First-principles data

* AlNaAsH [P6₃mc], at 6 GPa: HSE06 wavenumber of the lowest-lying optical phonon at the Brillouin zone centre (negative if imaginary) 78.00 cm^-1
* CdHgZn2Te4 [I-4]: PET-OMat-S (machine-learned potential) VRH shear modulus G 17.38 GPa, VRH Young's modulus 45.22 GPa, c11 52.40 GPa, c12 31.20 GPa, c13 30.61 GPa, c33 50.99 GPa
* Li4CaAs2 [R-3m]: LDA (remark: doubtful: it includes the strain energy of another functional's geometry) E_f -0.90 eV per atom
* Al₃Co₂Ir [P4/mmm]: r2SCAN a-axis lattice constant 2.905 angstrom, c-axis lattice parameter 8.590 angstrom, calculated density 8.959 g/cm³, mean NN distance 2.485 angstrom, average distance d_avg from Al to the 14 nearest atoms 2.670 angstrom